## reaction Ti(N(CH3)2)2* + H* → Ti(N(CH3)2)* + HN(CH3)2* on Si-terminated C49-TiSi2(021) (axes a < c < b)
rev-vdW-DF2 results
remark: the saddle is only one stage's, and another may be higher; DFT didn't follow the whole path
length of the breaking Ti-N bond in the transition state: 2.04 angstrom
N···H distance in the TS geometry (bond making): 1.69 angstrom
absolute value of the transition-state imaginary frequency, frozen slab: 670 cm⁻¹
net Bader charge of the adsorbate at the transition state: 0.43 e
zero-point energy correction to the forward activation energy: -0.12 eV